Within GGA-PBEsol, YCd (space group Pm-3m) (remark: without LO-TO splitting) is found to have a highest optical phonon frequency at Γ of 129 1/cm.

Within GGA-PBE, W3MoGeSi7 (space group Imm2) is found to have a near-Fermi-level density of states (DOS, window half-width ≈ 0.4 eV) of 0.143 states/eV per atom.

Within DFT-LDA, KInZr2O6 (space group P4/mmm) (at 5 GPa) is found to have a computed electronic band gap of 0.0 eV.

NbNi9Al2 (space group P4/mmm) was studied in GGA-PBEsol, where its E_f equals -0.4 eV/atom.

A two-dimensional structure of AlCl3 (biaxial in-plane strain ε = -1%) was studied in r²SCAN, where its computed smallest valence-to-conduction band gap at the same k-point equals 6.368 eV.

EuSrSeTe (space group R3m) (-4.5% uniaxial strain along [0001]) was studied in GGA-PBE, where its a equals 4.592 Å, its lattice constant c equals 21.33 Å, its mass density equals 5.708 g/cc, its average nearest-neighbor distance equals 3.147 Å, its d_min(Sr–first shell) equals 3.156 Å and its d_max from Sr to its first coordination shell equals 3.285 Å.

A sheet of W2Se3Te (+1.5% uniaxial strain in its plane, at right angles to a shortest lattice vector) was studied in GGA-PBE (remark: doubtful), where its valence band maximum below the vacuum level equals 5.2 eV.

LaTaO4 (space group P2/c) was studied in r²SCAN, where its d_min(Ta–first shell) equals 1.868 Å and its d_max from Ta to its first coordination shell equals 2.216 Å.

Sc2AlGaO6 (space group R-3) (external pressure of 15 GPa) was studied in GGA-PBE, where its a equals 5.135 Å, its lattice constant c equals 12.65 Å, its mass density equals 4.873 g/cc, its average nearest-neighbor distance equals 1.903 Å and its average distance from the Sc site to its 3 nearest neighbors equals 2.013 Å.

Within EAM (force field), FeCo2Pt (space group Pmm2) is found to have a lowest zone-centre optic mode frequency (negative when imaginary) of 97.14 1/cm.

Within GFN1-xTB (tight binding), Mo6SnS8 (space group R-3) is found to have a near-Fermi-level density of states (DOS, window half-width ≈ 0.4 eV) of 0.601 states/eV per atom.

Within GGA-PBE, W2TeO9 (space group P-3m1) is found to have a conduction-band effective mass of 0.60 m0.

Within GGA-PBEsol, ScAlO3 (space group R3m) ([11-20] axis strained uniaxially by -2%) is found to have a hole effective mass (harmonic mean over directions) of 0.853 m0, a total energy per atom referenced to zero strain of 3.120 meV per atom and an applied uniaxial stress (σ > 0 for tension) of -4.722 GPa.

WMo3 (space group P2/m) (+2.4% uniaxial strain along [001]) was studied in SevenNet-l3i5 (machine-learned potential), where its total energy per atom referenced to zero strain equals 4.424 meV per atom and its applied uniaxial stress (σ > 0 for tension) equals 3.756 GPa.

Within PET-OMAD-S (machine-learned potential), Zn4SeTe3 (space group R3m) is found to have a polycrystalline shear modulus in the Voigt-Reuss-Hill approximation of 24.03 GPa, a VRH Young's modulus of 62.31 GPa, a C11 of 88.88 GPa, a C12 of 34.44 GPa, a C13 of 29.39 GPa and a C33 of 95.88 GPa.

TiWSi4 (space group Amm2) was studied in GGA-PBEsol, where its mass density equals 6.905 g/cc, its average nearest-neighbor distance equals 2.554 Å, its a equals 3.873 Å, its b equals 3.347 Å, its lattice constant c equals 12.76 Å and its average distance from the W site to its 10 nearest neighbors equals 2.617 Å.